Simulation summary

## bare Rh(111), C atom (in a molecule with no bond to the surface; bonded to 3 H and C; one of 4 alike) of intact adsorbed SiH3(NiPr2), coverage 1.01 per nm²
r²SCAN ΔSCF on r²SCAN+rVV10 geometries results
remark: not checked against measurements; at best metastable, as a reacted form is lower
core-level C 1s binding-energy shift (relative to C bonded to 3 H and C in gaseous SiH3(NiPr2), after adding the adsorbate-free surface's work function): -1.15 eV
initial-state part of the C 1s shift (relative to C bonded to 3 H and C in gaseous SiH3(NiPr2), after adding the adsorbate-free surface's work function): 0.88 eV
final-state (screening) part of the C 1s shift (relative to C bonded to 3 H and C in gaseous SiH3(NiPr2), after adding the adsorbate-free surface's work function): -2.03 eV

## polar orthorhombic HfO2 (Pca21), arsenic dopant on an oxygen site, 4a site, nearest neighbours 3 Hf + 1 O, d_avg = 2.21 Å
DD-RSH-CAM results
remark: an unsure finite-size correction; this method missed its lab check
transition level above valence band (+7/+5): 2.69 eV
transition level below conduction band (+7/+5): 4.43 eV